Calculated properties

- Al1 As4 In4 P1 (I-4m2, #119): hybrid DFT (HSE06) theoretical widest band gap in the vicinity of the Fermi level 0.959 eV, theoretical gap between the highest occupied and lowest unoccupied levels 0.959 eV